Simulation summary

- monoclinic La5Tl3 in C2/c, neutral Tl interstitial (Tl(i)), 32-atom cell, Tl-rich: r2SCAN meta-GGA defect formation energy 0.64 eV
- monoclinic ScInGaN3 in Cc, neutral vacancy on the Sc sublattice (V(Sc)), 36-atom cell, from the pure elements: OFR2 (remark: doubtful: it includes the strain energy of another functional's geometry) defect formation energy 9.41 eV
- tetragonal Sr2Pd4Sn3As in P-4m2, neutral Sr interstitial (Sr(i)), 30-atom cell, from the pure elements: GGA-PBEsol (remark: doubtful: a label or description may not fit the structure that was computed) defect formation energy 2.17 eV
- MgHfRh4Zn2 in P4/mmm, neutral Zn vacancy (site 2 of 2), 32-atom cell, from the pure elements: PET-OMat-S (machine-learned potential) defect formation energy 2.64 eV
- cubic In7Te in Fm-3m, neutral In antisite on the Te site (In(Te)), 32-atom cell, Te-rich: r2SCAN+SOC (remark: doubtful: it includes the strain energy of another functional's geometry) defect formation energy 0.28 eV
- Li4Ba3Bi4 in C2/m, neutral Ba interstitial, 33-atom cell, from the pure elements: HSE06 hybrid DFT (remark: doubtful: it includes the strain energy of another functional's geometry) defect formation energy 0.71 eV
- cubic TlAt in Fm-3m, neutral Tl antisite on the At site (Tl(At)), 32-atom cell, Tl-rich: TM (remark: doubtful: it includes the strain energy of another functional's geometry) defect formation energy 2.12 eV
- tetragonal IrCu2Al9 in P4/mmm, neutral vacancy on the Ir sublattice (V(Ir)), 48-atom cell, from the pure elements: r2SCAN+SOC (remark: doubtful: it includes the strain energy of another functional's geometry) defect formation energy 2.74 eV